GGA-PBEsol run on ferruccite (NaBF4) (space group No. 63), (001)-oriented surface, film thickness 10.3 Å finished: surface energy = 0.12 J m⁻²
AM05 run on CoNiGeSi (010) surface (space group No. 26), film thickness 11.8 Å (remark: doubtful: it includes the strain energy of another functional's geometry) finished: surface energy = 2.27 J m⁻²
GGA-PBE run on hcp Rh (0001) surface, film thickness 8.8 Å finished: surface energy = 1.96 J m⁻²
GGA-PBEsol run on alpha-cristobalite GeO2 (100) surface (space group No. 92), film thickness 9.9 Å finished: surface energy = 0.46 J m⁻²
SevenNet-l3i5 (machine-learned potential) run on TiHfCN (11-20) surface (space group No. 160), film thickness 6.3 Å finished: surface energy = 2.66 J m⁻²
GGA-PBEsol run on TiSiO4 (space group Cmmm), (100) surface, 9.4 Å film finished: surface energy = 0.93 J m⁻²
PET-OMat-S (machine-learned potential) run on wurtzite CdTe (11-20) surface, film thickness 13.8 Å finished: surface energy = 0.16 J m⁻²
GGA-PBE run on ScNbInC (space group P63mc), (10-10) surface, 14.1 Å film finished: surface energy = 2.05 J m⁻²
GGA-PBE run on LiNiO6I (11-20) surface (space group No. 149), film thickness 5.0 Å finished: surface energy = 1.19 J m⁻²
GGA-PBE run on Ga2AlP2As (11-20) surface (space group No. 156), film thickness 7.8 Å finished: surface energy = 0.71 J m⁻²
GGA-PBE run on PtNiSi2 (010) surface (space group No. 26), film thickness 17.2 Å (remark: doubtful: it includes the strain energy of another functional's geometry) finished: surface energy = 2.08 J m⁻²
GGA-PBE run on Sn4C3Ge (space group P3m1), (11-20) surface, 7.5 Å film finished: surface energy = 0.80 J m⁻²
PBEsol+D3(BJ) run on wurtzite AlSb (11-20) surface, film thickness 13.0 Å (remark: doubtful: it includes the strain energy of another functional's geometry) finished: surface energy = 0.78 J m⁻²
PW91 run on wurtzite InSb (10-10) surface, film thickness 12.0 Å (remark: doubtful: it includes the strain energy of another functional's geometry) finished: surface energy = 0.34 J m⁻²
GGA-PBEsol run on TeSe (100) surface (space group No. 5), film thickness 16.7 Å finished: surface energy = 0.52 J m⁻²
vdW-DF-C09 run on rutile HfO2 (001) surface, film thickness 9.6 Å (remark: doubtful: it includes the strain energy of another functional's geometry) finished: surface energy = 2.11 J m⁻²
r²SCAN run on wurtzite HgTe (10-10) surface (space group No. 186), film thickness 8.0 Å finished: surface energy = 0.11 J m⁻²
DFT-LDA run on ThCr2Si2-type BaRu2As2 (101) surface (space group No. 139), film thickness 11.8 Å (remark: doubtful: it includes the strain energy of another functional's geometry) finished: surface energy = 1.54 J m⁻²
PET-OMat-S (machine-learned potential) run on β-Sn3N4 (0001) surface, film thickness 8.6 Å finished: surface energy = 1.52 J m⁻²
GGA-PBE run on CuAu-type MgIn (110) surface, film thickness 18.3 Å (remark: doubtful: it includes the strain energy of another functional's geometry) finished: surface energy = 0.53 J m⁻²
r²SCAN run on Zr3Ru3VSi2 (10-10) surface (space group No. 189), film thickness 11.5 Å (remark: doubtful: it includes the strain energy of another functional's geometry) finished: surface energy = 2.72 J m⁻²
DFT-LDA run on Mg2Ni (101) surface (space group No. 140), film thickness 5.9 Å finished: surface energy = 1.25 J m⁻²
GGA-PBEsol run on ordered PbS0.25Se0.5Te0.25 (100) surface (space group No. 12), film thickness 14.2 Å finished: surface energy = 0.48 J m⁻²
SevenNet-0 (machine-learned potential) run on ordered VSe0.5S0.5 (100) surface (space group No. 59), film thickness 9.6 Å finished: surface energy = 0.79 J m⁻²